With rev-vdW-DF2, we obtain for the H$_{2}$ adsorbate on Ir(211) precovered with acetylacetonate (acac) at an areal density of 2.2 nm⁻² (1.82 nm² cell, acac: acetylacetonate) (remark: it may split as it lands) a H-H bond length within the adsorbate of 0.75 Å.